Simulation summary

We ran HSE06 on the (10-11) surface of Cu4Al in P-3m1 (9.0 Å film) and found that its work function is 4.3 eV.